| formula | system | functional | remark | result |
|---|---|---|---|---|
| Bi segregant at the N-terminated Cu(111)/WC-type TaN(0001) coincidence interface | solute coverage 1 atom per 0.66 nm², 4:3 coincidence cell, 30° rotation, TaN strained -0.6% and -0.6% | r²SCAN | not checked against measurements; an idealized interface, with no sites tried inside the TaN; the fracture surfaces are metastable | E_seg,FS (solute, bulk Cu substitutional site to TaN fracture surface, negative if bound) -2.83 eV |
| S at the Σ5 (210)[001] symmetric tilt grain boundary in fcc Cu | one solute atom per 0.86 nm² | r²SCAN | not checked against measurements | segregation energy to the free surface, referenced to a substitutional solute in bulk Cu, most favourable site on either fracture surface (negative favours segregation) -2.64 eV |
| Mn segregant at the Ti-terminated Cu(111)/TiN(111) coincidence interface | solute coverage 1 atom per 0.66 nm², 4:3 coincidence cell, 30° rotation, TiN strained -2.4% and -2.4% | r²SCAN | not checked against measurements; an idealized interface, with no sites tried inside the TiN; the conductor would break within itself first | free-surface segregation energy of a substitutional solute in copper, segregated to the Cu fracture surface (negative if bound) -0.13 eV |
| Sn segregated to the coincidence interface between Cu(111) and Al-terminated wurtzite AlN(0001) | solute coverage 1 atom per 0.72 nm², 13:9 coincidence cell, 13.9° rotation, AlN strained -2.2% and -2.2% | r²SCAN | not checked against measurements; an idealized interface, with no sites tried inside the AlN; the conductor would break within itself first; includes a transfer of charge that parted faces wouldn't have | E_seg,FS (solute, bulk Cu substitutional site to AlN fracture surface, negative if bound) -1.40 eV |
| Cr at the Cu(111)/β-Si3N4(0001) coincidence interface | solute coverage 1 atom per 0.50 nm², 9:1 coincidence cell, 0° rotation, Si3N4 strained -0.3% and -0.3% | r²SCAN | not checked against measurements; an idealized interface, with no sites tried inside the Si3N4; the conductor would break within itself first; the fracture surfaces are metastable | free-surface segregation energy of a substitutional solute in copper, segregated to the Cu fracture surface (negative if bound) -0.19 eV |
| Ag at the coincidence interface between Cu(111) and bcc Ta(110) | solute coverage 1 atom per 0.78 nm², 14:10 coincidence cell, 10.2° rotation, Ta strained 3.1% and -2.7% | r²SCAN | not checked against measurements; an idealized interface, with no sites tried inside the Ta; the conductor would break within itself first | free-surface segregation energy of a substitutional solute in copper, segregated to the Cu fracture surface (negative if bound) -0.59 eV |